Simulation summary

At the DFT (r2SCAN) level, Cu$_2$SnS$_3$ (space group Imm2) shows a S 3p-band center vs. E$_F$ (occupied states) of -4.59 eV.

According to DFT (r2SCAN), MnPdGe (space group P$\bar{6}$2m) has an absorption cross section per unit volume of a small sphere in water from 400 to 700 nm of 16 μm²/μm³ and an absorption cross section per unit volume of a small sphere in water from 700 to 1350 nm of 5.6 μm²/μm³.

At the DFT (r2SCAN) level, SrMgZrPt$_2$ (space group I$\bar{4}$m2) shows an absorption cross section per unit volume of a small sphere in water from 400 to 700 nm of 17 μm²/μm³ and an absorption cross section per unit volume of a small sphere in water from 700 to 1350 nm of 8.3 μm²/μm³.

At the hybrid DFT (HSE06) level, C$_{12}$H$_{12}$ClCuN$_5$O$_6$ (space group P$\bar{1}$) shows a theoretical lowest direct bandgap of 3.78 eV.

According to r2SCAN+rVV10, Sr$_3$InP (space group C2/m) has a ΔE$_f$ of -0.8 eV atom⁻¹.

At the DFT (r2SCAN) level, Sr$_2$Ir$_4$Sn$_3$Ge (space group P$\bar{4}$m2) shows an unscreened Drude plasma frequency ħω_p of 3.66 eV, a smallest principal Drude plasma energy ħω_p of 1.91 eV, a ħω of the lowest plasmon of 12.86 eV, a plasmonic quality factor −ε$_1$/ε$_2$ at 633 nm of 0.32, a percentage of solar radiation absorbed by an opaque slab of 40 % and a daylight transmittance of a 10 nm film of 31 %.

At the DFT (r2SCAN) level, Pd2ZnAl4 (space group P4/mmm) shows an imaginary part of the interband dielectric function at 3 eV of 14 and an imaginary part of the interband dielectric function at 5 eV of 5.6.

According to DFT (r2SCAN), Pt$_{12}$In$_3$Sn (space group P4/mmm) has a volume per atom of 16 Å³/atom.